{"compound": "GeLaTi (100) surface", "space_group": "P4/nmm", "system": "10.3 Å slab", "method": "GGA-PBEsol", "work function [eV]": 3.2}
{"compound": "Zr2Ti3RuN6", "space_group": "C2/m", "system": "(010) surface, 13.8 Å film", "method": "HSE", "computed band gap [eV]": 0.0}
{"compound": "palladium(II) oxychloride", "space_group": "I4_1/amd", "system": "neutral missing palladium atom, 30 atoms per supercell, pure elements as reference", "method": "MACE-MPA-0 (machine-learned potential)", "defect formation energy [eV]": 1.2}
{"compound": "AuCu3", "space_group": "I4/mmm", "method": "BEEF-vdW", "density of states within about 0.4 eV of the Fermi level [states/eV per atom]": 0.291}
{"compound": "Cd2O6SbY", "space_group": "R3", "system": "antimony-site phosphorus, on 1 of 4 sublattice sites", "method": "vdW-DF3-opt1", "computed widest gap near the Fermi level [eV]": 1.693, "computed gap between filled and empty levels [eV]": 1.693}
{"compound": "La3P2Pt3", "system": "(001)-oriented film, ~8 Å thick, indexed on the ordered crystal's axes", "method": "optB86b-vdW", "work function [eV]": 4.0}
{"compound": "PdNi3B2", "space_group": "Fmm2", "system": "neutral Pd-on-Ni antisite (site 2 of 2), 36-atom cell, from the pure elements", "method": "r2SCAN-L", "remark": "doubtful: it includes the strain energy of another functional's geometry", "defect formation energy [eV]": 0.8}
{"compound": "Na2Ga2GeSe6", "space_group": "Fdd2", "system": "neutral Se-on-Ge antisite, 44-atom cell", "method": "HSE", "mean outward shift of the defect site's first shell of neighbours [Å]": 0.129, "largest shift of a host atom [Å]": 0.544}